Simulation summary

[r²SCAN] Mn4Co3 (R-3), (3-2-12) surface, ending in Mn4Co3 over Mn4Co3: outer atoms move out from slab middle (Co) = 0.04 Å
[r²SCAN] hexagonal UPdSn(11-20) surface (P6_3/mmc, #194), terminated by UPdSn over UPdSn: outer atoms move out from slab middle (U) = -0.07 Å, outer atoms move out from slab middle (Pd) = -0.19 Å, outer atoms move out from slab middle (Sn) = 0.15 Å
[r²SCAN+U] monoclinic MnGe2F6(001) surface (C2/c, #15), terminated by F over GeF2: outer atoms move out from slab middle (F) = -0.16 Å
[r²SCAN] cubic Pt2ZrIn(100) surface (Fm-3m, #225), terminated by half a layer of Pt over ZrIn: outer atoms move out from slab middle (Pt) = -0.23 Å
[r²SCAN] antiperovskite Dy3InN(111) surface, terminated by half a layer of N over Dy3In: outer atoms move out from slab middle (N) = -0.43 Å
[r²SCAN] UCoAs2 (P4/nmm), (101) surface, ending in As over CoAs: outer atoms move out from slab middle (As) = -0.01 Å
[r²SCAN] hexagonal Cs2NaC6N9(11-20) surface (P6_3/m, #176), terminated by N over half a layer of C4N4, half a layer of C4N4, N and N: outer atoms move out from slab middle (N) = 0.24 Å
[r²SCAN+rVV10] Rb2Se5 (P212121), (001) surface, ending in Se over RbSe: outer atoms move out from slab middle (Se) = -0.04 Å
[r²SCAN+rVV10] monoclinic C4H6DyFO6(11-1) surface (C2/m, #12), terminated by half a layer of H4O2 over H: outer atoms move out from slab middle (O) = -0.12 Å
[r²SCAN] Zr3GaN (Cmcm), (130) surface, ending in Ga over Zr: outer atoms move out from slab middle (Ga) = 0.02 Å
[r²SCAN] rhombohedral NaVSe2(01-12) surface (R-3m, #166), terminated by Se over NaV: outer atoms move out from slab middle (Se) = -0.13 Å
[r²SCAN] monoclinic Au2P3(010) surface (C2/m, #12), terminated by half a layer of Au over 2 P: outer atoms move out from slab middle (Au) = -0.70 Å
[r²SCAN] orthorhombic Sm3Os(001) surface (Pnma, #62), terminated by Os over Sm: outer atoms move out from slab middle (Os) = -0.65 Å
[r²SCAN] H-type La2Si2O7(010) surface, terminated by half a layer of O over O: outer atoms move out from slab middle (O) = -0.11 Å
[r²SCAN] ThCr2Si2-type PrCo2P2(101) surface, terminated by P over Co: outer atoms move out from slab middle (P) = 0.00 Å
[r²SCAN+rVV10] trigonal BaCaAg2As2(01-12) surface (P-3m1, #164), terminated by Ag over As: outer atoms move out from slab middle (Ag) = -0.15 Å